First-principles data

BaC₂S₂O₆F₆ (No. 15) by r2SCAN+rVV10 => net magnetization 0.00 μ_B/atom
GaNbSb (No. 129) by r2SCAN+rVV10 => computed band gap 0.00 eV
GeOsS (P21/c) by HSE06 => computed minimum vertical gap between the valence and conduction bands 1.47 eV, computed band gap including spin-orbit coupling 1.10 eV
CuPd₁₀Sc₁₂Ba₂Sb₁₂S₂ (No. 25) by r²SCAN => G-modulus 42 GPa, E 109 GPa
Sr4GeTe2 (I-42d) by r2SCANh => computed minimum vertical gap between the valence and conduction bands 1.79 eV, computed band gap including spin-orbit coupling 1.67 eV, crystal density 4.66 g cm⁻³, formation energy with respect to competing phases 47 meV/atom
V₂₆Sc₆C₂₇ (No. 221) by r²SCAN => crystal density 5.32 g cm⁻³, formation energy with respect to competing phases 116 meV/atom, E_coh per atom 6.50 eV per atom, density of states at the Fermi energy 0.49 per eV per atom
(100) Ga₆La₄O₁₅ surface (No. 46) by r2SCAN+rVV10 => electron affinity (semilocal DFT) 2.76 eV, semilocal ionization energy 6.45 eV
CaSrNaSiO₄F (No. 69) by r²SCAN => crystal density 3.95 g cm⁻³, formation energy with respect to competing phases 0 meV/atom, E_coh per atom 5.65 eV per atom
Heusler VCo₂Si by r²SCAN => atomic volume 11.1 Å³/atom
Na2Ba4C12H7 (P-3m1) by r²SCAN => atomic volume 14.3 Å³/atom
BN (No. 190) by r2SCAN+D4 => energy barrier for interlayer sliding 0.03 meV Å⁻², interlayer slip barrier (harder-to-shear interface if there are two) 0.03 meV Å⁻²
BeZn₂₃S₂₃ (No. 1) by LDA => computed band gap 2.08 eV